DFT results

* SrH₂ [Fm-3m, cubic], (311) facet, 10.6 Å film: DFT (PBE) electron affinity (EA) 2.07 eV
* β-Ag₂Te, (010) facet, 4.4 Å film: revPBE electron affinity (EA) 3.53 eV
* ZrTiPt2Si2 [Pmn21], (100) surface, 3.8 Å film: r2SCAN meta-GGA electron affinity (EA) 4.35 eV
* CdAsO₃, sheet: rSCAN electron affinity (EA) 6.04 eV
* rutile GeO₂ [P4₂/mnm, tetragonal], (100) facet, 4.4 Å film: r2SCAN meta-GGA electron affinity (EA) 5.64 eV
* HgTe, (110) film, about 12 Å thick: SCAN electron affinity (EA) 4.52 eV
* Ag₂CO₃ [P2₁/m, monoclinic], (001) facet, 14.8 Å film: DFT (PBEsol) electron affinity (EA) 5.38 eV
* zinc-blende CdSe, (110) facet, 12.9 Å film: PBEsol+D3(BJ) electron affinity (EA) 4.57 eV [measured: CdSe (hexagonal, P63mc): electron affinity 4.95 eV]
* W2Mo2S5Se3 [Cm], sheet, 2 layers: r2SCAN+D3(BJ) (remark: doubtful) electron affinity (EA) 3.75 eV
* Ga2AlP2Sb, (11-20) film, about 8 Å thick (on the ordered crystal's own axes), with As for the outermost Sb: DFT (PBE) electron affinity (EA) 4.02 eV
* ZrO2 [P42/nmc], (100) surface, 3.6 Å film: DFT (PBEsol) electron affinity (EA) 2.62 eV [measured: ZrO2 (phase not stated): electron affinity 2.5 eV]
* HgZnS2 [P3m1], (11-20) surface, 5.9 Å film: DFT-LDA electron affinity (EA) 3.87 eV
* HfZrS4 [C2/m], sheet, 3 layers: rev-vdW-DF2 electron affinity (EA) 5.46 eV
* ZnGa₂S₄, sheet: r2SCAN+D4 electron affinity (EA) 3.69 eV
* Ga2AlSb3 [P3m1], (11-20) surface, 8.8 Å film: DFT (PBE) electron affinity (EA) 3.91 eV
* α-NaS [P-62m], (10-10) surface, 17.7 Å film: DFT (PBE) electron affinity (EA) 3.45 eV